compound & case & method & remark & minimum log10 ratio of the uptake rate on Cu(111) to that on Si3N4 at 250 °C & minimum log10 ratio of the uptake rate on Cu(111) to that on Si3N4 at 350 °C & upper limit of the log10 uptake-rate ratio Cu(111)/Si3N4 at 250 °C & upper limit of the log10 uptake-rate ratio Cu(111)/Si3N4 at 350 °C \\
\hline
bare Cu(111) versus amorphous Si3N4 with surface densities of 4.3 nm⁻² NH2 and 4.3 nm⁻² NH & initial uptake of tetrakis(tert-butoxo)hafnium after the inhibitor acetylacetone (enol) (100 Pa; a layer with a one-molecule gap in each cell wherever it stays), partial pressure of the precursor: 10 Pa & transition-state theory on rev-vdW-DF2//r²SCAN+rVV10 (no better than guessing on published processes) & this method missed its lab check on sticking probabilities; first steps on ideal surfaces, not a film's selectivity; one patch of a glass that a learned potential made; the limits are for a further step that takes 1 s or no time; the slab has a lower form; this approach missed its lab check on selectivity; uptake on Cu(111) may be too high & -3.2 & -4.1 & -0.3 & 0.2 \\